Simulation summary

Crystal; Symmetry; System; Functional; Remark; CBM effective mass [m0]
AlGaScN3; Imm2, No. 44; -; RPBE; -; 0.51
AgCs2SbCl6 double perovskite; -; (110) biaxial strain, ε = +2%; r²SCAN; -; 0.36
AlInSc2N4; Cm, No. 8; P = 2.5 GPa; PBE; -; 0.53
MoSnLi2O6; R3, No. 146; -; PBEsol; doubtful; 0.92
Mg2ZnO3; I4/mmm; -0.8% biaxial strain in the (001) plane; PBEsol; -; 0.29
AuSbSSe; R3m, No. 160; P = 3 GPa; PBEsol; -; 0.24
Sn5MgO6; P4mm, No. 99; +1.6% biaxial strain parallel to (001), zero out-of-plane strain; r2SCAN+D3(BJ); -; 0.39
Ge5SiN8; R-3m, No. 166; (0001) biaxial strain, ε = +3%; PBE; -; 0.19
HfSnS4; P-3m1; -1.6% uniaxial strain along [11-20]; optB88-vdW; doubtful; 0.45
NbTaAl2S8; C2, No. 5; +3% biaxial strain parallel to (001), zero out-of-plane strain; RPBE; -; 0.72
SnSi7C8; R3m, No. 160; (0001) biaxial strain, ε = -1%; GFN1-xTB (tight binding); -; 0.76
theta-Al2O3; C2/m, No. 12; -; PBE; -; 0.37
ZnMg3O4; P3m1, No. 156; +3% biaxial strain parallel to (11-20), zero out-of-plane strain; PBE; -; 0.28
AlRbO2; Fd-3m, No. 227; (111) biaxial strain, ε = -1.6%; PBEsol; -; 0.38
NaLa2FeO6; R-3; -; PBEsol; -; 1.36
Zr2HfO6; C2, No. 5; -; PBEsol; -; 0.63
Ag3SBr; R3, No. 146; -; r²SCAN; -; 0.22
Ta2LuYO8; C2, No. 5; (001) biaxial strain, ε = +2.4%; mBJ; -; 2.01
Ti2PbSrO6; Imm2, No. 44; +3% [001] uniaxial strain; r²SCAN; -; 0.86
Cd3MgSSe3; R3m, No. 160; under +5.4% shear between [1-100] and [11-20]; optB88-vdW; -; 0.10
CuCsCl3; C222_1, No. 20; +1% biaxial strain parallel to (001), zero out-of-plane strain; BLYP+D3; doubtful: the gap is so narrow that the bands may be inverted; 3.74
GaInO3; R3c, No. 161; -; PBEsol; -; 0.18
LaTaO4; P2/c; -; r²SCAN; -; 1.63
ScZnAlO4; R3m; -3% biaxial strain in the (0001) plane, other dimensions held; PBEsol; -; 0.43
Mo3WS8; P-6m2, No. 187; -; rSCAN; -; 0.57
Ti2CaO5; Pmmn, No. 59; P = 15 GPa; PBE; -; 0.81
Zr2Hf2S3Se5; P3m1, No. 156; (0001) biaxial strain, ε = +2%; r²SCAN; -; 0.55
InGaY2N4; R3m, No. 160; -; LAK; -; 0.40
ZnSn2MgO4; P4mm, No. 99; -; PBE+D3(BJ); -; 0.53
AlIn3P3As; P3m1, No. 156; +0.75% [0001] uniaxial strain; LDA; -; 0.04
ZrSi4GeN8; I-4; -; r²SCAN; -; 0.49
Sr3Zr2PbO9; P4/mmm; -; r²SCAN; -; 0.37